DFT results

DFT (PBE) run on Ta2RuB2 (space group P4/mnc, No. 128) finished: magnetization M = 0.00 μB/atom
r2SCAN meta-GGA run on monoclinic GaAlO3 finished: magnetization M = 0.00 μB/atom
r2SCAN meta-GGA run on Rb4ZnFe2GeS8 (space group P2) finished: magnetization M = 0.00 μB/atom
DFT (PBE) run on LaReSi (space group P4/nmm) finished: magnetization M = 0.00 μB/atom
r2SCAN meta-GGA run on LaCrSe3 (space group Cmcm, No. 63) finished: magnetization M = 0.60 μB/atom
r2SCAN meta-GGA run on Th2RuSi3 (space group Fmmm) finished: magnetization M = 0.00 μB/atom
DFT (PBE) run on U4Pd7Ga6 (space group Im-3m) finished: magnetization M = 0.00 μB/atom
r2SCAN meta-GGA run on Na3PrS3 (space group R-3c) (remark: 4f moments left out) finished: magnetization M = 0.00 μB/atom
DFT (PBE) run on AlOF (space group Pmmn, No. 59) finished: magnetization M = 0.00 μB/atom
r2SCAN meta-GGA run on BaW3N6 (space group P63/m) finished: magnetization M = 0.00 μB/atom
r2SCAN meta-GGA run on EuNb2B6 (space group P6/mmm, No. 191) finished: magnetization M = 0.00 μB/atom
r2SCAN meta-GGA run on CsMgH3 (space group Pm-3m) finished: magnetization M = 0.00 μB/atom
r2SCAN meta-GGA run on RhPdAs (space group P-62m) finished: magnetization M = 0.00 μB/atom
r2SCAN meta-GGA run on L10 TiGa (space group P4/mmm) finished: magnetization M = 0.00 μB/atom
r²SCANh run on SrAlSiH (space group P3m1, No. 156) finished: magnetization M = 0.00 μB/atom
r2SCAN meta-GGA run on Zr2Ti3Si4 (space group P2_1/c, No. 14) finished: magnetization M = 0.00 μB/atom
r²SCAN+D4 run on (C2H3NCl2)(C3N3Cl3)(Cl2) (space group P1) finished: magnetization M = 0.00 μB/atom
r²SCAN+U run on Rb2ScCrF6 (space group Fm-3m, No. 225) (remark: the magnetic order is undecided) finished: magnetization M = 0.50 μB/atom
r²SCAN+rVV10 run on K2CdIn2Bi4 (space group Cmce, No. 64) finished: magnetization M = 0.00 μB/atom
r²SCAN+rVV10 run on K2OsO2(OH)4 (space group I4mm) finished: magnetization M = 0.00 μB/atom
HSEsol run on Ca2AsCl (space group R-3m) finished: magnetization M = 0.00 μB/atom
r²SCAN+rVV10 run on Cd3MnTe4 (space group Pmm2, No. 25) finished: magnetization M = 0.00 μB/atom
DFT (PBE) run on ThSnAs2 (space group P4/mmm) finished: magnetization M = 0.00 μB/atom
r2SCAN meta-GGA run on cubic Ca3AsN finished: magnetization M = 0.00 μB/atom